Calculated properties

wurtzite GaN (No. 186), substitutional Al on the Ga site adjacent to substitutional Be on the Ga site, charge 0, spin 1/2, about Cs symmetry, nucleus: N with 4 Ga at 1.95 Å, 2.99 Å from the atom with the most spin, mean of 2 alike by DD-PBE0 on HSE06 geometries -> isotropic ¹⁴N hyperfine coupling a 3.40 MHz, axial ¹⁴N hyperfine coupling b (A∥ = a + 2b) 2.59 MHz, quadrupole coupling eQVzz/h of ¹⁴N 0.23 MHz, net spin on the atom (in its Voronoi cell) 0.045 electrons
wurtzite AlN (P63mc), Pd on Al's site, charge 0, spin 3/2, about C3v symmetry, nucleus: N with 3 Al at 1.86 to 1.88 Å and 1 Pd at 2.08 Å, 2.08 Å from the atom with the most spin, mean of 4 alike by HSE06 -> isotropic ¹⁴N hyperfine coupling a 8.25 MHz, axial ¹⁴N hyperfine coupling b (A∥ = a + 2b) 4.09 MHz, quadrupole coupling eQVzz/h of ¹⁴N 2.31 MHz, field-gradient asymmetry η 0.01, net spin on the atom (in its Voronoi cell) 0.321 electrons, net s spin on the atom (in its PAW sphere) 0.012 electrons